Calculated properties

With r2SCAN meta-GGA, we obtain for Sc at the Σ7 (21-30)[0001] symmetric tilt grain boundary in hcp Ru (substituting on the most compressed Ru site, one solute atom per 0.61 nm²) (remark: this method missed its lab check) a segregation energy relative to a substitutional site in bulk Ru (negative = favorable segregation) of -0.43 eV. Calculations on the etch step (*Ge)(*GeH)2GeH + HF(g) + HF(g) → (*Ge)(*GeH)2GeF + HF(g) + H2(g) (HF replacing H, with a second HF as the proton's relay) on Ge(110) with a monolayer of H (one on each outermost Ge atom) (lateral cell size: 1.36 nm²) with transition-state theory on HSE06-D3(BJ)//r2SCAN+rVV10 with a ωB97M-V cluster correction (remark: r2SCAN+rVV10 missed its lab check on barriers) yield a log base 10 of the per-second reaction rate constant of the adsorbed species at 25 °C of -12.2, a log base 10 of the per-second reaction rate constant of the adsorbed species at 250 °C of -2.0 and a log base 10 of the per-second reaction rate constant of the adsorbed species at 600 °C of 3.3. Calculations on barium metatitanate (P4mm, #99) (tetragonal perovskite structure, in shear on (001) along [010], other stresses relaxed) with r2SCAN meta-GGA (remark: in r2SCAN the structure is unstable, or nearly so, even before it's strained) yield a change in volume when sheared to 1.4% strain of 0.4 %, a change in volume when sheared to 1.92% strain of 0.5 %, a change in volume when sheared to 2.4% strain of 0.6 %, a change in volume when sheared to 3.5% strain of 0.7 %, a change in volume when sheared to 7% strain of 1.6 % and a change in volume when sheared to 10.5% strain of 3.1 %. With DD-r2SCAN, we obtain for N on Si's site next to interstitial O in diamond cubic Si (Fd-3m) (in its lowest form at each charge) a lowest eigenvalue of the elastic dipole tensor in charge state -1, with the Fermi level at the VBM (positive for lattice expansion) of -18.3 eV, a second-largest principal value of the elastic dipole tensor Pij at q = -1 with the Fermi level at the valence band edge (positive sign for expansion) of -7.5 eV and a highest principal component of the elastic dipole tensor, P_max (charge state -1, Fermi level at the valence band maximum, positive for expansion of the host) of 7.4 eV. With harmonic transition-state theory on rev-vdW-DF2, we obtain for splitting of chemisorbed Nb(CH3)2 into adsorbed Nb(CH2)(CH3) and a hydrogen adatom on Si-terminated NbSi2(10-12) (remark: this method missed its lab check on barriers) a log10 of the reverse reaction rate per site in s⁻¹ at unit coverages and 300 °C of 2.5. Calculations on the reaction [C5H9O2]* + Ru(EtCp)2 → EtCp* + [C5H9O2]Ru(EtCp)* (Ru(EtCp)2 = bis(ethylcyclopentadienyl)ruthenium) at a full inhibitor layer of pivalic acid (bound by tBuCOOH → C5H9O2* + ½ H2; 3.9 per nm²) on bare TiN(100) (1.78 nm² cell, gas at 10 Pa) with transition-state theory on rev-vdW-DF2//r2SCAN+rVV10 (remark: not checked against measurements; from a constrained structure, not a true saddle; its electronic state is in doubt; the final products' energy is unknown; the reference layer relaxed to a lower form; with estimated vibrations) yield a log10 of the net rate per site in s⁻¹ at 150 °C, ignoring competing reactions of -119.6, a log10 of the net rate per site in s⁻¹ at 250 °C, ignoring competing reactions of -96.9 and a log10 of the net rate per site in s⁻¹ at 350 °C, ignoring competing reactions of -81.5. With HSE06 (relaxed in HSE06), we obtain for fluorine incorporated in place of oxygen in an amorphous oxide of In, Ga and Zn in the atomic ratio 10:1:1 (remark: a learned potential made the glass; not checked against measurements; the sites that gave a value needn't be typical) a standard deviation over sites of the reaction energy for filling the O vacancy from ½F2 (charge 0 when empty, +1 when filled, Fermi level at the CBM) of 0.46 eV. Calculations on the reaction Ta-O + NH3 → Ta-NH2 + H-O of one molecule with one Ta-O bond in glassy Ta2O5 (for one 2.04 Å Ta–O bond chosen for its low-energy transition state, attacked Ta coordinated by 6 O, leaving O by 2 Ta, Ta–O–Ta angle 110°) with r2SCAN on r2SCAN+rVV10 geometries (remark: barely checked against measurements; a learned potential made the glass; other bonds change too; probably about 0.2 eV too low, to judge by coupled cluster on molecules; the search is unsure in glasses with a metal; the attacked bond doesn't fully break) yield an E(TS) − E(free molecule) − E(empty glass) of 0.48 eV.